V2Pd5Pt4 [P2/m] / DFT-r2SCAN / states at the Fermi level per eV per atom of its element (V 3d): 1.18 / states at the Fermi level per eV per atom of its element (Pd 4d): 0.68 / states at the Fermi level per eV per atom of its element (Pt 5d): 0.61